Simulation summary

glassy ZrO2-HfO2-TiO2-Ta2O5 (25.8 mol% HfO2, 25.8 mol% TiO2 and 3.1 mol% Ta2O5, balance ZrO2) by r²SCAN+rVV10 (remark: a learned potential made the glass) → electronic dielectric constant 4.77, static dielectric constant 22.8
glassy ZrO2-HfO2-Ta2O5 (35 mol% HfO2 and 13 mol% Ta2O5, balance ZrO2) by r²SCAN+rVV10 (remark: a learned potential made the glass; this method failed its lab check; its conductivities tend to be low) → Allen-Feldman thermal conductivity (600 K) 1.05 W/(m K)